First-principles data

r2SCAN+U+rVV10 predicts that the cesium manganese tin bromide Cs₄Mn₃SnBr₁₂ (space group Im3̄m) has a Mn quadrupolar coupling magnitude of 17.7 MHz, a highest NQR transition frequency for Mn of 5.31 MHz and a principal component of the electric field gradient at the tin site of 0.00 ×10²¹ V/m². DFT-r2SCAN gives VMo₂ intermetallic (space group I4/mmm) a Mo quadrupolar coupling magnitude of 0.091 MHz and a highest NQR transition frequency for Mo of 0.027 MHz. r2SCAN+U+rVV10 gives the strontium manganese bromide Sr₂MnBr₆ (space group P2₁/c) a Mn quadrupolar coupling magnitude of 14.6 MHz and a highest NQR transition frequency for Mn of 3.87 MHz. DFT-r2SCAN gives HfNbMnFe (space group P4mm) a Nb quadrupolar coupling magnitude of 10.1 MHz, a highest NQR transition frequency for Nb of 1.68 MHz, a principal component of the electric field gradient at the manganese site of 0.81 ×10²¹ V/m², a (Vxx − Vyy)/Vzz at the Mn site of 0.00, a Mn quadrupolar coupling magnitude of 6.47 MHz and a highest NQR transition frequency for Mn of 1.94 MHz. DFT-r2SCAN gives Nb₂VMo₂ intermetallic (space group R3̄m) a V quadrupolar coupling magnitude of 1.10 MHz and a highest NQR transition frequency for V of 0.236 MHz. DFT-r2SCAN predicts that the zirconium copper germanide Zr₃Cu₄Ge₂ (space group P6̄2m) has a Ge quadrupolar coupling magnitude of 24.3 MHz and a highest NQR transition frequency for Ge of 4.06 MHz. r2SCAN+rVV10 predicts that K₃HBr₂ (space group P3̄m1) has a Br quadrupolar coupling magnitude of 17.8 MHz and a highest NQR transition frequency for Br of 8.91 MHz. DFT-r2SCAN gives Li₁₀N₃Br (space group P6̄m2) a Br quadrupolar coupling magnitude of 15.3 MHz and a highest NQR transition frequency for Br of 7.63 MHz. DFT-r2SCAN gives TaCuGaAl (space group Pmmm) a Cu quadrupolar coupling magnitude of 22.8 MHz, a highest NQR transition frequency for Cu of 11.6 MHz, a principal component of the electric field gradient at the gallium site of 9.16 ×10²¹ V/m², a (Vxx − Vyy)/Vzz at the Ga site of 0.20, a Ga quadrupolar coupling magnitude of 37.9 MHz and a highest NQR transition frequency for Ga of 19.1 MHz. DFT-r2SCAN predicts that ScNiGe3 (space group Cmmm) has a Ni quadrupolar coupling magnitude of 11.2 MHz and a highest NQR transition frequency for Ni of 5.66 MHz. DFT-r2SCAN predicts that YCoRuGa2 (space group I-4m2) has a Ga quadrupolar coupling magnitude of 22.1 MHz and a highest NQR transition frequency for Ga of 12.6 MHz. DFT-r2SCAN gives the titanium molybdenum gallium carbide TiMoGaC (space group P6₃mc) a Mo quadrupolar coupling magnitude of 0.332 MHz, a highest NQR transition frequency for Mo of 0.100 MHz, a principal component of the electric field gradient at the gallium site of -14.1 ×10²¹ V/m², a (Vxx − Vyy)/Vzz at the Ga site of 0.00, a Ga quadrupolar coupling magnitude of 58.5 MHz and a highest NQR transition frequency for Ga of 29.2 MHz. DFT-r2SCAN gives lanthanum fluorosulfide (LaSF) (space group Pnma) a S quadrupolar coupling magnitude of 1.72 MHz, a highest NQR transition frequency for S of 0.971 MHz, a principal component of the electric field gradient at the fluorine site of -3.67 ×10²¹ V/m² and a (Vxx − Vyy)/Vzz at the F site of 0.05. DFT-r2SCAN gives the titanium vanadium boride TiVB₄ (space group P6/mmm) a V quadrupolar coupling magnitude of 0.747 MHz, a highest NQR transition frequency for V of 0.160 MHz, a principal component of the electric field gradient at the boron site of 0.29 ×10²¹ V/m², a (Vxx − Vyy)/Vzz at the B site of 0.00, a B quadrupolar coupling magnitude of 0.283 MHz and a highest NQR transition frequency for B of 0.141 MHz. r2SCAN+rVV10 predicts that Cs₂Pd₂Au intermetallic (space group R3̄m) has a Pd quadrupolar coupling magnitude of 121 MHz and a highest NQR transition frequency for Pd of 36.4 MHz. DFT-r2SCAN predicts that ReNa₂KCs₂O₆ (space group C2/m) has a K quadrupolar coupling magnitude of 7.92 MHz, a highest NQR transition frequency for K of 4.02 MHz, a principal component of the electric field gradient at the sodium site of -2.79 ×10²¹ V/m², a (Vxx − Vyy)/Vzz at the Na site of 0.56, a Na quadrupolar coupling magnitude of 7.01 MHz and a highest NQR transition frequency for Na of 3.68 MHz.